DFT results

zinc-blende gallium bismuthide (space group F-43m) / DFT-PBEsol / a-axis lattice constant 6.327 Å / ρ_calc 7.311 g/cm3 / mean nearest-neighbour distance 2.739 Å / min. Bi–1NN distance 2.739 Å / distance from bismuth to the furthest atom in its first coordination sphere 2.739 Å